According to HSE06-D3(BJ)//r2SCAN+rVV10, the reaction N-H* + MoCp2H2 → N-MoH2(C5H5)* + CpH (MoCp2H2 = bis(cyclopentadienyl)dihydridomolybdenum) at a full inhibitor layer of acetylacetone (enol) (bound by Hacac + NH2* → C5H7O2* + NH3; 3.4 per nm²), less one molecule per cell, on amorphous Si3N4 with 4.3 NH2 and 4.3 NH per nm² (1.16 nm² cell) (remark: not checked against measurements; a spectator ligand has slipped on or left its metal; its edge-sharing tetrahedra may be unusually reactive; one patch of a glass that a learned potential made; the slab has a lower form) has a transition-state energy (relative to the separated reactants) of 2.89 eV, an activation barrier (from the adsorbed state) of 3.66 eV and a shift of the transition-state energy by the inhibitor (inhibited less uninhibited surface, each at its best site) of 1.47 eV. According to rev-vdW-DF2//r2SCAN+rVV10, the reaction [C5H14NSi]* + Hf(NEtMe)4 → NEtMe* + [C5H14NSi]Hf(NEtMe)3* (Hf(NEtMe)4 = tetrakis(ethylmethylamido)hafnium) at a full inhibitor layer of (dimethylamino)trimethylsilane (bound by SiMe3(NMe2) → SiC5H14N* + ½ H2; 2.0 per nm²) on bare W(110) (1.48 nm² cell) (remark: not checked against measurements; from a constrained structure, not a true saddle) has a transition-state energy (relative to the separated reactants) of 1.97 eV.